Simulation summary

clean Al(111), surface Al atom (bonded to 9 Al, and to I of the adsorbate; 0.2 Å above the adsorbate-free surface's top heavy atom; one of 2 alike) beside intact adsorbed SiH2I2, θ = 0.91 nm⁻²
functional: r²SCAN+rVV10
shortest Al-Al bond distance: 2.80 Å
maximum Al–Al bond length: 2.96 Å
Al(surface)-I(adsorbate) bond distance: 2.75 Å